GLLB-SC predicts that cubic Cs$_{2}$NaCoC$_{6}$N$_{6}$ [Fm$\bar{3}$m] ((001) biaxial strain, ε = +2.4%) (remark: doubtful) has a m$_{e}$* of 7.21 m_0. r2SCAN meta-GGA gives Ba2Pd2SeS3 [C2] a m$_{e}$* of 0.53 m_0. r2SCAN meta-GGA predicts that rhombohedral Pb$_{3}$GeS$_{3}$Se [R3m] (lattice parameters set to Pb$_{3}$SnS$_{3}$Se values) has a m$_{e}$* of 0.22 m_0. HSE06 hybrid DFT gives rhombohedral PbReF$_{6}$ [R$\bar{3}$m] a m$_{e}$* of 1.05 m_0. MS2 predicts that tetragonal CaB$_{2}$S$_{4}$ [I4/m] has a m$_{e}$* of 0.54 m_0. r2SCAN+D3(BJ) predicts that trigonal Ga$_{5}$Al$_{3}$TeSe$_{7}$ [P3m1] (at 6 gigapascals) (remark: doubtful) has a m$_{e}$* of 0.68 m_0. HSE06 hybrid DFT gives tetragonal Sr$_{3}$AsClBr$_{2}$ [P4/mmm] ((001) biaxial strain, ε = -1%) a m$_{e}$* of 0.40 m_0. r2SCAN+D3(BJ) predicts that thiourea phase V (CH$_{4}$N$_{2}$S) has a m$_{e}$* of 1.45 m_0. GGA-PBEsol gives fergusonite YNbO4 [C2/c] (remark: doubtful) a m$_{e}$* of 1.33 m_0. r2SCAN meta-GGA gives tetragonal Y$_{5}$AgSe$_{8}$ [I$\bar{4}$] a m$_{e}$* of 1.02 m_0. GGA-PBEsol predicts that LuSeO3F [P-1] (-1.5% biaxial strain in the (001) plane, other dimensions held) has a m$_{e}$* of 1.72 m_0. BLYP predicts that orthorhombic CaPb$_{2}$Te$_{3}$ [Immm] (uniaxially strained by -0.5% along [010]) has a m$_{e}$* of 0.17 m_0. SCAN gives monoclinic CoTeI [P2$_{1}$/m] (remark: doubtful) a m$_{e}$* of 0.75 m_0. rVV10 gives triclinic C$_{6}$Al$_{2}$Cl$_{10}$N$_{2}$S$_{4}$ [P$\bar{1}$] (remark: doubtful) a m$_{e}$* of 1.82 m_0. HSE06 hybrid DFT predicts that trigonal AlSiO$_{3}$ [P$\bar{3}$1m] (remark: doubtful) has a m$_{e}$* of 1.09 m_0. HSE06+D3(BJ) predicts that C10H20MgO12 [P-1] (at 1 GPa) has a m$_{e}$* of 1.92 m_0. HSE12 predicts that tetragonal SbOBr [P4/nmm] ((001) biaxial strain, ε = +3%) has a m$_{e}$* of 0.34 m_0. TASK gives α-V2O5 [Pmmn] a m$_{e}$* of 2.82 m_0. r2SCAN+D3(BJ)-ATM predicts that triclinic C$_{4}$H$_{12}$F$_{4}$O$_{2}$Se$_{2}$Sn$_{2}$ [P$\bar{1}$] (remark: doubtful) has a m$_{e}$* of 1.61 m_0. BLYP predicts that monoclinic Al$_{2}$Hf$_{2}$O$_{7}$ [C2/m] has a m$_{e}$* of 0.67 m_0. HSE06 hybrid DFT gives rhombohedral Li$_{2}$CaPbCl$_{6}$ [R3] (uniaxially strained by +3% along [0001]) a m$_{e}$* of 1.08 m_0. optB88-vdW predicts that monoclinic C$_{8}$H$_{18}$N$_{2}$Se$_{4}$ [C2/m] (lattice parameters set to C$_{8}$H$_{18}$N$_{2}$S$_{4}$ values) has a m$_{e}$* of 1.41 m_0. r2SCAN meta-GGA gives Ba3SnO5 [P-43m] (on the lattice of Ba3GeO5) a m$_{e}$* of 0.46 m_0. MGGAC predicts that hexagonal BaPdO$_{3}$ [P6$_{3}$mc] (lattice parameters set to CaPdO$_{3}$ values) has a m$_{e}$* of 1.22 m_0. GLLB-SC gives LiAgIn2Se4 [I-4] a m$_{e}$* of 0.16 m_0. r2SCAN meta-GGA predicts that rhombohedral Pb$_{7}$Se$_{5}$Te$_{2}$ [R3m] has a m$_{e}$* of 0.38 m_0. HSE06+D3 gives monoclinic C$_{4}$H$_{3}$N$_{3}$ [Pc] (uniaxially strained by +3% along [001]) a m$_{e}$* of 2.74 m_0. rVV10 gives CH3F [P21/c] (at 4 GPa) (remark: doubtful: the cells may differ in a second way, such as a distortion that only some of them made, so their differences needn't come from the stated change) a m$_{e}$* of 0.96 m_0. PBEsol+D3(BJ) gives orthorhombic CSe$_{2}$ [Pbcn] (remark: doubtful) a m$_{e}$* of 1.44 m_0. HSE06 hybrid DFT gives CsSbTe2 [R3m] (+2.4% shear strain between [0001] and [11-20]) a m$_{e}$* of 0.16 m_0. DFT-LDA predicts that C2As2F12N2Te4 [P21/c] (at 3 GPa) has a m$_{e}$* of 1.10 m_0. r2SCAN-L gives monoclinic Na$_{2}$YScTe$_{4}$ [P2/m] (remark: doubtful) a m$_{e}$* of 0.64 m_0.